{"formula": "rhombohedral HfZr3O", "sg": "R-3m, No. 166", "case": "substitutional Se on the O site, 1/7 substitution", "xc": "HSE12", "near-Fermi-level density of states (DOS, window half-width ≈ 0.4 eV) [states/eV per atom]": 0.449}
{"formula": "IrRh5Pt4", "sg": "P4/mmm", "xc": "DFT (LDA)", "near-Fermi-level density of states (DOS, window half-width ≈ 0.4 eV) [states/eV per atom]": 1.508}
{"formula": "tetragonal SrRu2SiP", "sg": "I4mm, No. 107", "xc": "vdW-DF2", "near-Fermi-level density of states (DOS, window half-width ≈ 0.4 eV) [states/eV per atom]": 0.435}
{"formula": "tetragonal Ag2CuAlSe4", "sg": "I-4, No. 82", "case": "neutral O in an interstitial position, 32 atoms/cell", "xc": "DFT-HSE06", "near-Fermi-level density of states (DOS, window half-width ≈ 0.4 eV) [states/eV per atom]": 0.529}
{"formula": "hexagonal ZrPtSi", "sg": "P6_3mc, No. 186", "xc": "HISS", "near-Fermi-level density of states (DOS, window half-width ≈ 0.4 eV) [states/eV per atom]": 0.185}
{"formula": "tetragonal Rh14CuAl", "sg": "P4/mmm, No. 123", "xc": "HSE12s", "near-Fermi-level density of states (DOS, window half-width ≈ 0.4 eV) [states/eV per atom]": 0.781}
{"formula": "tetragonal Sr2Zn4GaSn3", "sg": "P-4m2, No. 115", "case": "substitutional In on the Sn site (4-fold site), 1/12 substitution", "xc": "DFT-PBEsol", "near-Fermi-level density of states (DOS, window half-width ≈ 0.4 eV) [states/eV per atom]": 0.267}
{"formula": "orthorhombic Pd4NiCuSn2", "sg": "Pmmm, No. 47", "case": "substitutional Zn on the Ni site, 1/4 substitution", "xc": "DFT-PBEsol", "near-Fermi-level density of states (DOS, window half-width ≈ 0.4 eV) [states/eV per atom]": 0.443}
{"formula": "NiCu3", "sg": "P4/mmm", "xc": "DFT-PBEsol", "near-Fermi-level density of states (DOS, window half-width ≈ 0.4 eV) [states/eV per atom]": 0.760}
{"formula": "trigonal V2Ru", "sg": "P-3m1, No. 164", "xc": "DFT-PBEsol", "remark": "doubtful: the average over energy may be far from the value at the Fermi level itself, and can even change the other way", "near-Fermi-level density of states (DOS, window half-width ≈ 0.4 eV) [states/eV per atom]": 0.731}
{"formula": "monoclinic V9Zn2Si16", "sg": "C2, No. 5", "case": "middle impurity pair", "xc": "DFT-PBEsol", "near-Fermi-level density of states (DOS, window half-width ≈ 0.4 eV) [states/eV per atom]": 0.443, "pair association energy (negative favors association) [eV]": 0.174}
{"formula": "tetragonal CaZrMn4Si4", "sg": "P4/mmm, No. 123", "case": "substitutional Hf on the Zr site, 1/4 substitution", "xc": "DFT-PBEsol", "near-Fermi-level density of states (DOS, window half-width ≈ 0.4 eV) [states/eV per atom]": 0.600, "spin polarisation of the electronic states near the Fermi level [%]": 3.99, "total spin magnetic moment of the cell [μ_B]": 29.64, "maximum atom-resolved spin moment [μ_B]": 1.875}
{"formula": "hexagonal W2TiMoTe8", "sg": "P-6m2, No. 187", "case": "neutral Ti-on-W antisite defect, 36 atoms/cell", "xc": "DFT-r2SCAN", "near-Fermi-level density of states (DOS, window half-width ≈ 0.4 eV) [states/eV per atom]": 0.362}
{"formula": "trigonal Hf3ZrBi2P2", "sg": "P3m1, No. 156", "case": "substitutional Sc on the Zr site, 1/4 substitution", "xc": "DFT-r2SCAN", "near-Fermi-level density of states (DOS, window half-width ≈ 0.4 eV) [states/eV per atom]": 0.350}
{"formula": "gamma-MoC", "sg": "P-6m2", "case": "Ga substituting for Mo, 1 in 18", "xc": "SOGGA", "near-Fermi-level density of states (DOS, window half-width ≈ 0.4 eV) [states/eV per atom]": 0.300}
{"formula": "ε-tantalum mononitride", "sg": "P-62m, No. 189", "case": "substitutional Ag on the Ta site (3-fold site), 16.7% Ag-doped", "xc": "DFT-PBEsol", "near-Fermi-level density of states (DOS, window half-width ≈ 0.4 eV) [states/eV per atom]": 0.327}
{"formula": "hexagonal CaZnSi", "sg": "P6_3/mmc, No. 194", "case": "substitutional Cu on the Zn site, 1/8 substitution", "xc": "DFT-HSE06", "near-Fermi-level density of states (DOS, window half-width ≈ 0.4 eV) [states/eV per atom]": 0.145}
{"formula": "MgLaGa2Al", "sg": "I-4m2", "case": "neutral Al-on-Mg antisite, 25-atom cell", "xc": "BLYP", "near-Fermi-level density of states (DOS, window half-width ≈ 0.4 eV) [states/eV per atom]": 0.462}
{"formula": "hexagonal molybdenum mononitride", "sg": "P6_3/mmc, No. 194", "case": "substitutional Sr on the Mo site (site 1 of 2), 1/16 substitution", "xc": "DFT-HSE06", "near-Fermi-level density of states (DOS, window half-width ≈ 0.4 eV) [states/eV per atom]": 0.279}
{"formula": "BaRh2In9", "sg": "P6/mmm", "case": "Ge substituting for In (10-fold site), 1 in 18", "xc": "DFT-PBEsol", "near-Fermi-level density of states (DOS, window half-width ≈ 0.4 eV) [states/eV per atom]": 0.343}
{"formula": "tetragonal Pd5Au2Al", "sg": "I4/mmm, No. 139", "case": "neutral Al vacancy, 32 atoms/cell", "xc": "GAM", "near-Fermi-level density of states (DOS, window half-width ≈ 0.4 eV) [states/eV per atom]": 0.868}
{"formula": "SrCuO2", "sg": "Cmcm", "case": "F substituting for O (3-fold site), 1 in 16", "xc": "DFT-HSE06", "near-Fermi-level density of states (DOS, window half-width ≈ 0.4 eV) [states/eV per atom]": 0.153}
{"formula": "orthorhombic Hf4PdCu", "sg": "Cmmm, No. 65", "case": "neutral Cu vacancy, 36 atoms/cell", "xc": "DFT-r2SCAN", "near-Fermi-level density of states (DOS, window half-width ≈ 0.4 eV) [states/eV per atom]": 0.635}
{"formula": "rhombohedral SrCa3Rh", "sg": "R-3m, No. 166", "case": "substitutional Cd on the Ca site, 1/21 substitution", "xc": "DFT-HSE06", "near-Fermi-level density of states (DOS, window half-width ≈ 0.4 eV) [states/eV per atom]": 0.624}
{"formula": "Zr4SiC2", "sg": "P21/m", "case": "neutral Zr vacancy (16-fold site), 28-atom cell", "xc": "DFT-r2SCAN", "near-Fermi-level density of states (DOS, window half-width ≈ 0.4 eV) [states/eV per atom]": 0.475}
{"formula": "orthorhombic Fe13Ga3", "sg": "Amm2, No. 38", "case": "substitutional Ge on the Ga site (next to 12 Fe and 2 Ga), 1/6 substitution", "xc": "DFT-r2SCAN", "near-Fermi-level density of states (DOS, window half-width ≈ 0.4 eV) [states/eV per atom]": 0.517, "spin polarisation of the electronic states near the Fermi level [%]": -36.37, "total spin magnetic moment of the cell [μ_B]": 67.59, "maximum atom-resolved spin moment [μ_B]": 2.808}
{"formula": "tetragonal Zr2Ir3PtSi4", "sg": "P-4m2, No. 115", "case": "neutral Zr self-interstitial, 30 atoms/cell", "xc": "DFT-HSE06", "near-Fermi-level density of states (DOS, window half-width ≈ 0.4 eV) [states/eV per atom]": 0.262}
{"formula": "Sn5Te6", "sg": "C2/m", "case": "Se substituting for Te (site 1 of 2), 1 in 18", "xc": "DFT-r2SCAN", "near-Fermi-level density of states (DOS, window half-width ≈ 0.4 eV) [states/eV per atom]": 0.469}
{"formula": "Fr3As", "sg": "P63/mmc", "case": "neutral As interstitial, 24-atom cell", "xc": "DFT-HSE06", "near-Fermi-level density of states (DOS, window half-width ≈ 0.4 eV) [states/eV per atom]": 0.986}
{"formula": "HfMo11Ge4", "sg": "Cc", "case": "far pair", "xc": "r2SCAN+SOC", "near-Fermi-level density of states (DOS, window half-width ≈ 0.4 eV) [states/eV per atom]": 0.458}
{"formula": "MgZnBi", "case": "neutral Mg-on-Bi antisite in a sheet, 24-atom cell", "xc": "DFT-PBEsol", "near-Fermi-level density of states (DOS, window half-width ≈ 0.4 eV) [states/eV per atom]": 0.316}
{"formula": "In7AsSb6", "sg": "Cm", "case": "Sn substituting for In (site 7 of 7), 1 in 21", "xc": "DFT-r2SCAN", "near-Fermi-level density of states (DOS, window half-width ≈ 0.4 eV) [states/eV per atom]": 0.108}